Computed values

RuClF4 [No. 12]; r2SCAN+rVV10; largest atomic moment: 1.49 μB; magnetisation: 0.00 T; lead of parallel spins over the best other order: -11 meV per magnetic atom